rhombohedral SrB₂PtO₆ (space group R3̄) ((112̄0) biaxial strain, ε = +3%) was studied in r2SCAN (remark: without LO-TO splitting), where its highest zone-center phonon frequency equals 1267 cm⁻¹. M'-type TaGdO₄ was studied in CHGNet 0.3.0 (machine-learned potential) (remark: without LO-TO splitting), where its highest zone-center phonon frequency equals 771 cm⁻¹. Within HSE06, tetragonal YB₂ (space group I4/mmm) (remark: without LO-TO splitting) is found to have a highest zone-center phonon frequency of 1138 cm⁻¹. tetragonal Sn₂NiRhCa (space group I4̄m2) was studied in r2SCAN (remark: without LO-TO splitting), where its highest zone-center phonon frequency equals 233 cm⁻¹. Within GFN1-xTB (tight binding), SnSi5 (space group C2/m) (remark: without LO-TO splitting) is found to have a highest zone-center phonon frequency of 474 cm⁻¹. Within PBEsol, monoclinic ZnCdMg₂Te₄ (space group Cm) (under uniaxial strain of -1.5% in the [010] direction) (remark: without LO-TO splitting) is found to have a highest zone-center phonon frequency of 267 cm⁻¹. Within HSE06, CaIrRuGe2 (space group I-4m2) (remark: without LO-TO splitting) is found to have a highest zone-center phonon frequency of 280 cm⁻¹. Within PBEsol, orthorhombic Al₂InP₂As (space group Imm2) (remark: without LO-TO splitting) is found to have a highest zone-center phonon frequency of 429 cm⁻¹. Within r2SCAN, In3AlN3Sb (space group Cm) (remark: without LO-TO splitting) is found to have a highest zone-center phonon frequency of 630 cm⁻¹. trigonal NiRbAsF₆ (space group P3) was studied in PBEsol (remark: without LO-TO splitting), where its highest zone-center phonon frequency equals 477 cm⁻¹. Within r2SCAN, Pd2AuCu3 (space group P4/mmm) (remark: without LO-TO splitting) is found to have a highest zone-center phonon frequency of 212 cm⁻¹. tetragonal Bi₄Au₃CuAg₄ (space group I4̄2m) (lattice fixed to that of Ag₄CuAu₃Sb₄) was studied in MACE-MPA-0 (machine-learned potential) (remark: without LO-TO splitting), where its highest zone-center phonon frequency equals 140 cm⁻¹. Within r2SCAN, orthorhombic CaK₂H₃F (space group Immm) ((001) biaxial strain, ε = +1%) (remark: without LO-TO splitting) is found to have a highest zone-center phonon frequency of 1234 cm⁻¹. monoclinic SnHgLi₂SeTe₃ (space group Cm) (under uniaxial strain of +2.4% in the [010] direction) was studied in PET-OMat-S (machine-learned potential) (remark: without LO-TO splitting), where its highest zone-center phonon frequency equals 336 cm⁻¹. triclinic AgSiF₆ (space group P1̄) was studied in HSE06 (remark: without LO-TO splitting), where its highest zone-center phonon frequency equals 835 cm⁻¹. Within HSE06, tetragonal ZnPd₃Li₂ (space group P4/mmm) (remark: without LO-TO splitting) is found to have a highest zone-center phonon frequency of 428 cm⁻¹.